Computed values

Task: estimate the HSE06+D3 result for ZnSbI (No. 63).
Answer: calculated energy gap 1.19 eV

Q: What does DFT (PBEsol) give for a neutral missing copper atom (VCu) (14-fold site) in MgTiCu$_4$ (No. 123) (24-atom simulation cell)?
A: The DOS within ~0.4 eV of E$_F$ is 0.599 states/eV per atom, the spin polarisation near the Fermi level is 6.55 % and the largest single-site spin moment (m$_{max}$) is 0.315 Bohr magnetons.

Q: What does DFT (r2SCAN) give for a neutral missing silicon atom (Va$_{\mathrm{Si}}$) (next to 4 Si, 2 Ti and 2 V) in ZrTi$_2$VSi$_8$ (No. 38) (36-atom simulation cell)?
A: The DOS within ~0.4 eV of E$_F$ is 0.301 states/eV per atom.

Task: estimate the hybrid DFT (HSE06) result for AuGaSe$_2$(101) surface (No. 84) (film thickness 4.4 Å).
Answer: mean nearest-neighbor separation 2.333 Å, distance between the top and bottom atomic planes of the slab 3.970 Å and minimum distance between any two atoms 2.238 Å

Q: What does SG4 give for NbRhCu$_4$ (No. 216)?
A: The DOS within ~0.4 eV of E$_F$ is 0.411 states/eV per atom.

Task: estimate the DFT (PBEsol) result for Cd substituting for Li in Li2CuO2 (C2/m) (1 in 12).
Answer: DOS within ~0.4 eV of E$_F$ 0.210 states/eV per atom, spin polarisation near the Fermi level -56.39 %, M$_{tot}$ per cell 4.989 Bohr magnetons and largest single-site spin moment (m$_{max}$) 0.521 Bohr magnetons

Task: estimate the MS0 result for LaIrGe$_2$Si (No. 107).
Answer: DOS within ~0.2 eV of E$_F$ 0.314 states/eV per atom

Q: What does hybrid DFT (HSE06) give for a neutral missing copper atom (VCu) in Li$_2$Cu$_2$TiS$_4$ (No. 121) (36-atom simulation cell, with respect to the elemental phases) (remark: doubtful: it includes the strain energy of another functional's geometry)?
A: The energy of formation is 2.02 eV.

Task: estimate the DFT (r2SCAN) result for ScAl$_2$Si$_2$(0001) surface (No. 164) (film thickness 12.3 Å).
Answer: mean nearest-neighbor separation 2.515 Å, distance between the top and bottom atomic planes of the slab 10.50 Å and minimum distance between any two atoms 2.404 Å

Task: estimate the DFT (PBEsol) result for Zr$_4$VIrGa$_2$ (No. 139).
Answer: DOS within ~0.4 eV of E$_F$ 0.838 states/eV per atom

Q: What does DFT (r2SCAN) give for In4GaAl3N8 (Cm)?
A: The lattice parameter along the a axis is 22.36 Å, the unit-cell parameter b is 3.316 Å and the length of lattice vector c is 5.797 Å.

Task: estimate the DFT (PBEsol) result for iodine at the sulfur position (IS) (site 1 of 3) in Cu$_2$CdSiS$_4$ (No. 31) (1 of 16 replaced).
Answer: calculated largest E$_g$ near the Fermi energy 0.886 eV and calculated occupied-unoccupied gap 0.000 eV
As measured, undoped Cu2CdSiS4 (orthorhombic, Pmn21) has a band gap of 2.45 eV.

Task: estimate the DFT (r2SCAN) result for Cd substituting for In (site 1 of 2) in Pd12In3Sn (P4/mmm) (1 in 6).
Answer: DOS within ~0.4 eV of E$_F$ 0.695 states/eV per atom

Q: What does DFT (r2SCAN) give for nitrogen at the oxygen position (NO) (5-fold site) in Sr$_2$NiPoO$_6$ (No. 12) (1 of 18 replaced)?
A: The M$_{tot}$ per cell is 1 Bohr magnetons and the largest single-site spin moment (m$_{max}$) is 0.544 Bohr magnetons.

Q: What does hybrid DFT (HSE06) give for neutral yttrium on the indium site (YIn) in LaY$_2$In$_6$ (No. 191) (27-atom simulation cell, with respect to the elemental phases) (remark: doubtful: it includes the strain energy of another functional's geometry)?
A: The energy of formation is 0.60 eV.

Task: estimate the DFT (r2SCAN) result for neutral magnesium on the palladium site (MgPd) in MgPd$_2$Au$_5$ (No. 55) (32-atom simulation cell).
Answer: mean radial displacement of the defect's first coordination shell (positive outward) 0.010 Å and maximum host-atom displacement Δr$_{max}$ 0.134 Å